## gas-phase dissociative electron attachment e⁻ + Pd(allyl)H → PdH + allyl⁻
r2SCAN-D4//ωB97X-D3(BJ) results
remark: not checked against measurements
reaction threshold energy from thermochemistry at 0 K: 1.87 eV

## dissociative ionization of gaseous GeF2(OH)2 into GeF(OH)2 + F⁺ + 2 e⁻ by electron impact
ωB97M-V//ωB97X-D3(BJ) results
remark: not checked against measurements
reaction threshold energy from thermochemistry at 0 K: 22.79 eV